| compound | space group | system | method | remark | result |
|---|---|---|---|---|---|
| low-cristobalite SiO₂(101) (single-silanol coverage: 4.9 nm⁻²) | - | band of the bend of OH bonded to Si (the higher in wavenumber of 2 such; one mode per cell) at the reacting site after the step O-SiH3* + H2O → O-SiH2(OH)* + H2 (earlier: SiH3(NiPr2) binds at O-H and loses NiPr2 as HNiPr2), cell area 1.6 nm² | rev-vdW-DF2 | such values missed their lab check in r2SCAN+rVV10; the product may have lower forms | harmonic wavenumber 1083 cm-1 |
| gas-phase reaction SnMeF3 → SnF3 + Me | - | - | r2SCAN-D4//PBE0-D3(BJ) | - | bond dissociation enthalpy at 298 K 271.4 kJ/mol |
| an isolated pair of neutral Mn atoms | - | lowest electronic state found, the interaction energy over the bare nuclei's repulsion | scalar-relativistic r2SCAN | not checked against measurements | screening function (0.5 Å apart) 0.0597; screening function (0.6 Å apart) 0.0358; screening function (0.7 Å apart) 0.0221; screening function (0.8 Å apart) 0.0142; screening function (0.9 Å apart) 0.00920; screening function (1 Å apart) 0.00584 |
| alpha-Al₂O₃ | #167 | substitutional C on the Al site neighboring substitutional Ga on the Al site (C(Al)–Ga(Al)), charge +1, atom: O with 1 C at 1.30 Å and 1 Al at 2.00 Å, 1.3 Å from the defect | HSE06 ΔSCF on r2SCAN geometries | such values missed their lab check | core-level O 1s binding-energy shift (relative to the perfect crystal) 2.80 eV |
| corundum-type Ga₂O₃ | - | Fe interstitial (Feᵢ), defect density 1e20 cm-3, +2 charge state, 4 unpaired spins, electron-phonon scattering not included | PBEsol (partly with r2SCAN force constants) + T-matrix and Boltzmann transport | the same calculation in r2SCAN missed its lab check on dopants that give free carriers; the defect's scattering is probably a little low; leaves out scattering by the defect's spin or reorientation | mean phonon-defect scattering rate (1.5 THz) 9.4 ns⁻¹; mean phonon-defect scattering rate (2 THz) 58 ns⁻¹; mean phonon-defect scattering rate (3 THz) 200 ns⁻¹; mean phonon-defect scattering rate (4 THz) 120 ns⁻¹; mean phonon-defect scattering rate (6 THz) 140 ns⁻¹; mean phonon-defect scattering rate (8 THz) 180 ns⁻¹ |
| beta-Si₃N₄ (0001) with 6.0 OH and 6.0 NH groups per nm² | - | reaction O-H* + MoF6 → O-MoF5* + HF, 10 Pa gas pressure, 1.50 nm² cell | transition-state theory on optB88-vdW//r2SCAN+rVV10 | r2SCAN+rVV10 missed its lab check on sticking probabilities; the slab has a lower form | log10 of the reverse rate constant in s⁻¹ (250 °C) 4.7; log10 of the reaction probability per collision (250 °C) -8.1 |
| reduced-density amorphous InGaZnO₄ (ρ = 4.75 g cm⁻³) | - | O atom (bonded to 2 In and 1 Zn; 2.52 Å from the defect) at an O vacancy (charge 0; the missing O was bonded to 3 In; nearest metals In at 1.9 Å, In at 2.0 Å, In at 3.0 Å, Zn at 3.3 Å and In at 3.6 Å) | r²SCAN | not checked against measurements; a learned potential made the glass; with the core hole its sign may differ | initial-state O 1s binding-energy shift (relative to its element's mean in the defect-free film) -0.39 eV; initial-state O 1s binding-energy shift (relative to the same atom without the defect) 0.12 eV |
| Mg-substituted wurtzite ZnO (66.7% cation-site substitution) | - | (0001) thin film under -1% biaxial strain, one quasirandom Mg₃₂Zn₁₆O₄₈ supercell | r2SCAN+rVV10 | not checked against measurements | lattice constant a 3.225 Å; lattice constant c 5.163 Å |